DFT results

TiTaO4 (Pmn2_1), +1% (100) biaxial strain by PBE → magnetic moment 0.1 μB per atom